| Crystal | Space group | Functional | Spin moment of Ru [μB] |
|---|---|---|---|
| B2 RuGa | - | AM05 | 0.00 |
| 9R-BaRuO$_3$ | R$\bar{3}$m | BEEF-vdW | 0.79 |